Calculated properties

We ran r2SCAN + spin-orbit coupling on W4Ca3SrBa8O24 (space group P-1, #2) and found that its r2SCAN gap with SOC is 3.32 eV.
When Rb2CsHTe (space group P4/mmm, #123) is calculated with r2SCAN + spin-orbit coupling, the r2SCAN gap with SOC is 2.51 eV.
When Ti2ON2 (space group P1, #1) is calculated with r2SCAN + spin-orbit coupling, the r2SCAN gap with SOC is 1.30 eV.
We ran r2SCAN + spin-orbit coupling on C18H15ClO4 (space group P2_1, #4) and found that its r2SCAN gap with SOC is 2.92 eV.
We ran r2SCAN + spin-orbit coupling on UCdPb2O6 (space group P2_1/c, #14) and found that its r2SCAN gap with SOC is 1.69 eV.
When Sr5RaO6 (space group C2/m, #12) is calculated with r2SCAN + spin-orbit coupling, the r2SCAN gap with SOC is 3.24 eV.
We ran r2SCAN + spin-orbit coupling on KLu2CuS4 (space group Cmcm) and found that its r2SCAN gap with SOC is 1.26 eV.
We ran r2SCAN + spin-orbit coupling on La2CdO4 (space group C2/m) and found that its r2SCAN gap with SOC is 2.75 eV.